titanium monotelluride in Pnma, No. 62; r²SCAN; largest local spin moment inside an integration sphere 1.07 μ_B; altermagnetic stabilisation energy, min E_other − min EAM -78 meV per magnetic atom
MnGe in P6/mmm; r²SCAN; E_form -0.10 eV atom⁻¹